First-principles data

BN in F-43m, complex formed by a missing B atom and a H interstitial defect, charge -1, spin 1/2, about Cs symmetry, nucleus: B with 4 N at 1.49 to 1.60 Å, 3.06 Å from the atom with the most spin, mean of 2 alike by r2SCAN on HSE06 geometries (remark: in a test radical the isotropic part was over 25% off the all-electron value) => ¹¹B Fermi contact term A<sub>iso</sub> -4.22 MHz, b(¹¹B) (A∥ = a + 2b) 0.61 MHz